First-principles data

r²SCAN run on MgNiIr5CdB2 (1 0 0) (P2/m), nonmagnetic calculation finished: specific surface energy = 2.00 J m-2
r2SCAN+rVV10 run on Tl3ScIn2Se6 (1 3 0) (C2/m) finished: specific surface energy = 0.47 J m-2